HfCl4 adsorbed on a full inhibitor layer of trichloro(propyl)silane (bound by Si(nPr)Cl3 → SiC3H7Cl2* + Cl*; 2.0 per nm²), less one molecule per cell, on clean Cu(111) (1.48 nm² cell) was studied in transition-state theory on r2SCAN+rVV10 (remark: not checked against measurements; with estimated vibrations), where its kB T² d ln k_des/dT for molecular desorption at 250 °C equals 1.45 eV, its log10(ν_des / s⁻¹) for desorption of the intact molecule at 250 °C equals 16.8, its log10(k_des/s⁻¹) for molecular desorption at 150 °C equals -0.5, its log10(k_des/s⁻¹) for molecular desorption at 250 °C equals 2.9 and its log10(k_des/s⁻¹) for molecular desorption at 350 °C equals 5.1.

Within transition-state theory on HSE06-D3(BJ)//r2SCAN+rVV10, bis(cyclopentadienyl)dimethylhafnium adsorbed on a full inhibitor layer of acetylacetone (enol) (bound by Hacac + OH* → C5H7O2* + H2O; 3.3 per nm²) on a-HfO2 slab with 6.7 surface OH per nm² (1.19 nm² cell) (remark: not checked against measurements; one patch of a glass that a learned potential made; with estimated vibrations) is found to have a kB T² d ln k_des/dT for molecular desorption at 250 °C of 0.58 eV, a log10(k_des/s⁻¹) for molecular desorption at 150 °C of 10.9, a log10(k_des/s⁻¹) for molecular desorption at 250 °C of 12.2 and a log10(k_des/s⁻¹) for molecular desorption at 350 °C of 13.1.

Benzenethiol adsorbed on methyl-functionalized amorphous SiO2 (model of SiOCH) with 2.8 Si-CH3/nm² and 1.4 OH/nm² (1.45 nm² cell) was studied in transition-state theory on optB88-vdW//r2SCAN+rVV10 (remark: not checked against measurements; one patch of a glass that a learned potential made; the slab may have a lower form), where its kB T² d ln k_des/dT for molecular desorption at 250 °C equals 0.91 eV, its log10(k_des/s⁻¹) for molecular desorption at 150 °C equals 6.1, its log10(k_des/s⁻¹) for molecular desorption at 250 °C equals 8.2, its log10(k_des/s⁻¹) for molecular desorption at 350 °C equals 9.6 and its log10(k_des/s⁻¹) for molecular desorption at 450 °C equals 10.6.

Mo(CO)6 adsorbed on a full inhibitor layer of trichloro(propyl)silane (bound by Si(nPr)Cl3 → SiC3H7* + 3 Cl*; 1.3 per nm²), less one molecule per cell, on clean W(110) (1.48 nm² cell) was studied in transition-state theory on r2SCAN+rVV10 (remark: not checked against measurements; the adsorbed molecule has taken so much charge that it has all but reacted; with estimated vibrations), where its kB T² d ln k_des/dT for molecular desorption at 250 °C equals 5.54 eV, its log10(ν_des / s⁻¹) for desorption of the intact molecule at 250 °C equals 19.5, its log10(k_des/s⁻¹) for molecular desorption at 150 °C equals -46.5, its log10(k_des/s⁻¹) for molecular desorption at 250 °C equals -33.9 and its log10(k_des/s⁻¹) for molecular desorption at 350 °C equals -25.3.

TiCl4 adsorbed on model native oxide of Cu: Cu2O(100), bridging OH coverage 5.6 per nm² (1.43 nm² cell) was studied in transition-state theory on rev-vdW-DF2//r2SCAN+rVV10 (remark: not checked against measurements; includes a rearrangement of the surface), where its kB T² d ln k_des/dT for molecular desorption at 250 °C equals 0.84 eV, its log10(k_des/s⁻¹) for molecular desorption at 150 °C equals 6.5, its log10(k_des/s⁻¹) for molecular desorption at 250 °C equals 8.4, its log10(k_des/s⁻¹) for molecular desorption at 350 °C equals 9.7 and its log10(k_des/s⁻¹) for molecular desorption at 450 °C equals 10.6.

Within transition-state theory on optB88-vdW//r2SCAN+rVV10, (tert-butylimido)tris(dimethylamido)tantalum adsorbed on clean Ru(0001) (1.01 nm² cell) (remark: not checked against measurements; crowded by its periodic images) is found to have a kB T² d ln k_des/dT for molecular desorption at 250 °C of 3.34 eV, a log10(k_des/s⁻¹) for molecular desorption at 150 °C of -16.1, a log10(k_des/s⁻¹) for molecular desorption at 250 °C of -8.5, a log10(k_des/s⁻¹) for molecular desorption at 350 °C of -3.4 and a log10(k_des/s⁻¹) for molecular desorption at 450 °C of 0.3.

Within transition-state theory on r2SCAN+rVV10, H2O adsorbed on a full inhibitor layer of butanethiol (bound by BuSH → C4H9S* + ½ H2; 5.6 per nm²) on clean TiN(100) surface (1.78 nm² cell) (remark: this method missed its lab check on layers' densities and losses; includes a rearrangement of the surface) is found to have a kB T² d ln k_des/dT for molecular desorption at 250 °C of 0.74 eV, a log10(ν_des / s⁻¹) for desorption of the intact molecule at 250 °C of 17.1, a log10(k_des/s⁻¹) for molecular desorption at 150 °C of 8.3, a log10(k_des/s⁻¹) for molecular desorption at 250 °C of 10.0, a log10(k_des/s⁻¹) for molecular desorption at 350 °C of 11.1 and a log10(k_des/s⁻¹) for molecular desorption at 450 °C of 11.9.

Within transition-state theory on optB88-vdW//r2SCAN+rVV10, bis(ethylcyclopentadienyl)ruthenium adsorbed on a full inhibitor layer of acetylacetone (enol) (bound by Hacac + OH* → C5H7O2* + H2O; 2.8 per nm²) on OH-covered wurtzite CoO(0001) (5.7 bridging OH/nm²) as a model for the native oxide on Co (1.40 nm² cell) (remark: not checked against measurements; this method nearly closes the oxide's gap; with estimated vibrations) is found to have a kB T² d ln k_des/dT for molecular desorption at 250 °C of 0.90 eV, a log10(k_des/s⁻¹) for molecular desorption at 150 °C of 7.5, a log10(k_des/s⁻¹) for molecular desorption at 250 °C of 9.6 and a log10(k_des/s⁻¹) for molecular desorption at 350 °C of 10.9.

Within transition-state theory on optB88-vdW//r2SCAN+rVV10, Mo(CO)6 adsorbed on a full inhibitor layer of pivalic acid (bound by tBuCOOH + NH2* → C5H9O2* + NH3; 3.4 per nm²), less one molecule per cell, on a-Si3N4 surface bearing 4.3 NH2 groups and 4.3 NH groups per nm² (1.16 nm² cell) (remark: not checked against measurements; one patch of a glass that a learned potential made; the slab has a lower form; with estimated vibrations) is found to have a kB T² d ln k_des/dT for molecular desorption at 250 °C of 0.70 eV, a log10(k_des/s⁻¹) for molecular desorption at 150 °C of 8.1, a log10(k_des/s⁻¹) for molecular desorption at 250 °C of 9.7 and a log10(k_des/s⁻¹) for molecular desorption at 350 °C of 10.8.

MoO2Br2 adsorbed on a full inhibitor layer of acetylacetone (enol) (bound by Hacac → C5H7O2* + ½ H2; 3.3 per nm²), less one molecule per cell, on clean Mo(110) (1.54 nm² cell) was studied in transition-state theory on r2SCAN+rVV10 (remark: not checked against measurements; with estimated vibrations), where its kB T² d ln k_des/dT for molecular desorption at 400 °C equals 4.60 eV, its log10(ν_des / s⁻¹) for desorption of the intact molecule at 400 °C equals 18.2, its log10(k_des/s⁻¹) for molecular desorption at 250 °C equals -26.2, its log10(k_des/s⁻¹) for molecular desorption at 400 °C equals -16.3 and its log10(k_des/s⁻¹) for molecular desorption at 550 °C equals -10.0.

WCl5 adsorbed on a full inhibitor layer of bis(dimethylamino)dimethylsilane (bound by SiMe2(NMe2)2 + H* → SiC4H12N* + C2H7N; 1.8 per nm²) on a-Al2O3 slab with 7.2 surface OH per nm² (1.11 nm² cell) was studied in transition-state theory on optB88-vdW//r2SCAN+rVV10 (remark: not checked against measurements; it binds more strongly between the inhibitors; one patch of a glass that a learned potential made; rates may be too high at low temperature; the slab has a lower form; with estimated vibrations), where its kB T² d ln k_des/dT for molecular desorption at 400 °C equals 0.89 eV, its log10(k_des/s⁻¹) for molecular desorption at 250 °C equals 9.5, its log10(k_des/s⁻¹) for molecular desorption at 400 °C equals 11.4 and its log10(k_des/s⁻¹) for molecular desorption at 550 °C equals 12.6.

Bis(ethylcyclopentadienyl)ruthenium adsorbed on a full inhibitor layer of bis(dimethylamino)dimethylsilane (bound by SiMe2(NMe2)2 + 2 H* → SiC4H13N* + C2H7N; 2.0 per nm²) on amorphous WO3 with 4.1 OH/nm² (model of the native oxide on W) (1.46 nm² cell) was studied in transition-state theory on rev-vdW-DF2//r2SCAN+rVV10 (remark: not checked against measurements; one patch of a glass that a learned potential made; with estimated vibrations), where its kB T² d ln k_des/dT for molecular desorption at 250 °C equals 0.59 eV, its log10(k_des/s⁻¹) for molecular desorption at 150 °C equals 11.2 and its log10(k_des/s⁻¹) for molecular desorption at 250 °C equals 12.6.

Within transition-state theory on rev-vdW-DF2//r2SCAN+rVV10, tetrakis(dimethylamido)molybdenum adsorbed on clean (001) surface of C54-TiSi2 (1.57 nm² cell) (remark: not checked against measurements; the slab has a lower form) is found to have a kB T² d ln k_des/dT for molecular desorption at 250 °C of 4.20 eV, a log10(k_des/s⁻¹) for molecular desorption at 150 °C of -25.9, a log10(k_des/s⁻¹) for molecular desorption at 250 °C of -16.4, a log10(k_des/s⁻¹) for molecular desorption at 350 °C of -9.9 and a log10(k_des/s⁻¹) for molecular desorption at 450 °C of -5.2.

TiCl4 adsorbed on a full inhibitor layer of acetic acid (bound by AcOH + OH* → C2H3O2* + H2O; 4.1 per nm²), less one molecule per cell, on a-TiO2 slab with 4.1 surface OH per nm² (1.46 nm² cell) was studied in transition-state theory on r2SCAN+rVV10 (remark: not checked against measurements; one patch of a glass that a learned potential made; with estimated vibrations), where its kB T² d ln k_des/dT for molecular desorption at 250 °C equals 0.81 eV, its log10(ν_des / s⁻¹) for desorption of the intact molecule at 250 °C equals 17.5, its log10(k_des/s⁻¹) for molecular desorption at 150 °C equals 7.8, its log10(k_des/s⁻¹) for molecular desorption at 250 °C equals 9.7 and its log10(k_des/s⁻¹) for molecular desorption at 350 °C equals 11.0.